Simulation summary

GGA-PBEsol predicts that Fe4CoNi3 in I4/mmm has a theoretical energy gap of 0.00 eV.